Simulation summary

With rev-vdW-DF2//r2SCAN+rVV10, we obtain for the reaction SiCl2(g) → SiCl2* (addition to dangling bonds; the Si atom bridges the two sites) at two bonded surface atoms (bare Si and bare C) on otherwise H-covered 4H-SiC(11-20) (1.07 nm² supercell) (remark: not checked against measurements) an E(product) − E(separated reactants) of -1.87 eV.

With RPBE//rev-vdW-DF2, we obtain for the H-transfer step from adsorbed CHCC(C)CHCHC to the Ir(211) surface, CHCC(C)CHCHC* → CCHCHC(C)CC* + H* (remark: not checked against measurements) a ΔrE for separately adsorbed species of 0.11 eV.

Calculations on Ti(NH2)I3(ad) → Ti(HI)(NH)I2(ad) on TiN(100) (N/Ti-terminated) with optB88-vdW//rev-vdW-DF2 (remark: this method puts whole depositions too far uphill) yield a ΔrE for separately adsorbed species of 2.24 eV.

With RPBE//rev-vdW-DF2, we obtain for the reaction CHNH* → CH* + NH* on Mo/Si-terminated tetragonal MoSi2(110) (remark: not checked against measurements) a ΔrE for separately adsorbed species of -0.96 eV.

Calculations on the reaction Al(CH3CH(CH2)CH3)2Br* → Al(CH3CH(CH2)CH3)2* + Br* on Al-terminated γ-TiAl(110) with optB88-vdW//rev-vdW-DF2 (remark: this method puts whole depositions too far uphill) yield a ΔrE for separately adsorbed species of 0.08 eV.

Calculations on the reaction Ru(chd)(CO)* → Ru(chd)* + CO* on Ru(10-15) (chd: 1,3-cyclohexadiene) with RPBE//rev-vdW-DF2 (remark: this method puts whole depositions too far uphill) yield a ΔrE for separately adsorbed species of -0.19 eV.

Calculations on the reaction [C4H9S]* + HfI4 → I* + [C4H9S]HfI3 at a full inhibitor layer of butanethiol (bound by BuSH → C4H9S* + ½ H2; 6.1 per nm²), less one molecule per cell, on clean Cu(111) (surface cell area 1.48 nm²) with r2SCAN+rVV10 (remark: not checked against measurements; the separated products may be too high) yield a ΔE, separated reactants → separated products of -0.04 eV.

With r2SCAN+rVV10//rev-vdW-DF2, we obtain for SiH3I* → SiH2I* + H* on the Si/Ti-terminated C54-TiSi2(131) surface (lattice parameters a < b < c) (remark: not checked against measurements) a ΔrE for separately adsorbed species of -0.42 eV.